First-principles data

According to r2SCAN+D4, HgTeF6 in R3 has a volume of 14.7 Å³/atom.
At the r2SCAN+D4 level, CdI2 in P-3m1 shows a calculated Kane energy of the transition across the least direct gap of 0.00 eV and a calculated height of the onset of absorption above the band gap of 0.43 eV.
According to HSE06 hybrid DFT, Sr2AuH3 in P-3m1, No. 164 has a calculated band gap of 0.67 eV.
At the r2SCAN+rVV10 level, SrSnGeSe3S in P2_1/m, No. 11 shows a density of 4.73 g/cm³, an energy above competing phases of 100 meV/atom and a cohesive energy of 3.85 eV/atom.